Simulation summary

Calculations on LiAl2VN4 (Pmn21) with DFT (r2SCAN) yield a density of 3.26 g/cm^3, an energy relative to competing phases of 34 meV/atom and an E_coh per atom of 5.36 eV per atom. Calculations on WTaO₂F₄ (I4/m) with r2SCAN+U yield a calculated E_g of 1.78 eV. Calculations on HgGa2Si6Se2 (R-3m) with r2SCAN+rVV10 yield a ΔH_f of -0.22 eV per atom. With DFT (r2SCAN), we obtain for Al₂Au₂Ba₃O₅ (I2₁3) a total magnetic moment per atom of 0.00 μ_B/atom. With DFT (r2SCAN), we obtain for TlCl₃ (Fddd) an average volume per atom of 29.8 Å^3/atom. With r2SCAN with the gap of HSE06, with independent particles, we obtain for B₂₂P₃S₄ (P3̄m1) a largest principal refractive index in the long-wavelength limit of 2.57 and an E_0 (Wemple-DiDomenico model) of 7.8 eV. With DFT (r2SCAN), we obtain for ordered W₀.₇₅Mo₀.₂₅Os (P6̄m2) an average volume per atom of 14.9 Å^3/atom. Calculations on MgZr3N (Pm-3m) with DFT (r2SCAN) yield an electrical resistivity of a square nanowire 8 nm wide at room temperature (r2SCAN, with any SOC correction) of 55.8 μΩ cm, a r2SCAN Drude scattering time τ of electrons at room temperature, including any SOC correction of 10.7 fs, a phonon contribution to the resistivity at 77 K from Ziman's formula with the r2SCAN functional and any spin-orbit coupling (SOC) correction of 4.90 μΩ cm, a Drude plasma frequency calculated with r2SCAN of 3.72 eV, a temperature coefficient of the phonon-limited resistivity at room temperature (r2SCAN, with any spin-orbit correction) of 0.377 % per K and a resistivity along the most resistive direction divided by that along the least resistive (r²SCAN, any spin-orbit correction included) of 1.00. With DFT (r2SCAN), we obtain for ZrTiN (Pmmn) a total magnetic moment per atom of 0.00 μ_B/atom. With DFT (r2SCAN), we obtain for MgSc5Ti13N20 (P1) a bulk modulus K of 252 GPa. With r2SCAN, from the Fermi surface, we obtain for TaHgS₂ (P6₃/mmc) an average plasma frequency (r2SCAN) of 3.12 eV. With DFT (r2SCAN), we obtain for Al3SiCN3 (Pmn21) a total magnetic moment per atom of 0.00 μ_B/atom. With DFT (r2SCAN), we obtain for TaFePb₂O₆ (112) (I4mm) a surface formation energy of 0.85 J m⁻². Calculations on Ga₂AgSi₂As₅ (Cc) with DFT (r2SCAN) yield a ΔH_f of -0.19 eV per atom. Calculations on Sr3LaTi4N8 (P21/m) with DFT (r2SCAN) yield a calculated E_g of 0.00 eV. With r2SCAN+rVV10, we obtain for HgAsP (P4₁2₁2) an average volume per atom of 24.6 Å^3/atom.